Task: estimate the r²SCAN result for a (100)-oriented surface of ordered Mg₀.₂Hg₀.₈Te (space group I4̄).
Answer: surface energy per unit area 0.1 J/m^2

Task: estimate the r²SCAN result for a (011)-oriented surface of BaMg₂O₃ (barium magnesium oxide) (space group Immm).
Answer: surface energy per unit area 1.0 J/m^2

Task: estimate the r²SCAN result for the (131) surface of TiTa5C6 (space group C2/m).
Answer: surface energy per unit area 1.8 J/m^2

Task: estimate the r²SCAN result for the (101) surface of ScNiP (space group Pnma) (no spin).
Answer: surface energy per unit area 1.7 J/m^2

Q: What does r2SCAN+rVV10 give for the (10-11) surface of CaMg2As2 (space group P-3m1)?
A: The surface energy per unit area is 0.7 J/m^2.

Q: What does r2SCAN+rVV10 give for a (202̄3)-oriented surface of Ni₂HfSb (nickel hafnium antimonide) (space group P6₃/mmc) (no spin)?
A: The surface energy per unit area is 2.0 J/m^2.

Q: What does r2SCAN+rVV10 give for a (201)-oriented surface of Ca₃Al₂As₄ (calcium aluminum arsenide) (space group C2/c) (remark: may be polar)?
A: The surface energy per unit area is 0.9 J/m^2.

Q: What does r²SCAN give for a (021)-oriented surface of Sc₃BO₆ (space group Pnma)?
A: The surface energy per unit area is 1.4 J/m^2.

Q: What does r²SCAN give for a (010)-oriented surface of LaSbS₃ (space group Pna2₁)?
A: The surface energy per unit area is 0.3 J/m^2.

Task: estimate the r²SCAN result for a (010)-oriented surface of GaAlO₃ (gallium aluminum oxide) (space group Pna2₁).
Answer: surface energy per unit area 1.6 J/m^2

Q: What does r2SCAN+rVV10 give for a (010)-oriented surface of Sr-Ni-Ga compound Sr₃Ni₂Ga₉ (space group Immm) (no spin)?
A: The surface energy per unit area is 0.9 J/m^2.

Task: estimate the r²SCAN result for a (101)-oriented surface of K₂Hf₂O₅ (potassium hafnium oxide) (space group Pnna).
Answer: surface energy per unit area 0.9 J/m^2

Q: What does r²SCAN give for a (110)-oriented surface of Co₂N (cobalt nitride) (space group P4/mmm)?
A: The surface energy per unit area is 1.2 J/m^2.

Q: What does r2SCAN+rVV10 give for a (111)-oriented surface of Pb₇Sn₈NbTe₁₆ (lead tin niobium telluride) (space group Cm)?
A: The surface energy per unit area is 0.4 J/m^2.

Q: What does r2SCAN+rVV10 give for a (021)-oriented surface of RbBiZnTe₃ (rubidium bismuth zinc telluride) (space group Cmcm)?
A: The surface energy per unit area is 0.3 J/m^2.

Task: estimate the r²SCAN result for a (101̄4)-oriented surface of Hg₂NiTeO₆ (space group R3̄).
Answer: surface energy per unit area 0.9 J/m^2

Task: estimate the r2SCAN+rVV10 result for a (101)-oriented surface of Cu₂HgSnTe₂S₂ (space group P1).
Answer: surface energy per unit area 0.5 J/m^2

Task: estimate the r2SCAN+rVV10 result for a (100)-oriented surface of MnAlCl₆ (manganese aluminum chloride) (space group C2).
Answer: surface energy per unit area 0.2 J/m^2

Task: estimate the r²SCAN result for a (116)-oriented surface of Mg-Ga-Al compound MgGaAl (space group I4₁/amd).
Answer: surface energy per unit area 0.6 J/m^2

Task: estimate the r²SCAN result for a (201)-oriented surface of bilayer Ruddlesden–Popper La₃Ni₂O₇ (space group Cmcm).
Answer: surface energy per unit area 1.3 J/m^2

Task: estimate the r2SCAN+rVV10 result for the (10-2) surface of SbTeSe3 (space group P21/m) (remark: perhaps lowered by a distortion).
Answer: surface energy per unit area 0.2 J/m^2

Q: What does r²SCAN give for a (001)-oriented surface of Th(TeO₃)₂ (space group P2₁/c)?
A: The surface energy per unit area is 0.6 J/m^2.

Task: estimate the r²SCAN result for a (100)-oriented surface of BaCa₂RuO₅ (barium calcium ruthenium oxide) (space group Immm).
Answer: surface energy per unit area 1.1 J/m^2

Task: estimate the r²SCAN result for the (210) surface of La4PdCu3 (space group Pm).
Answer: surface energy per unit area 0.9 J/m^2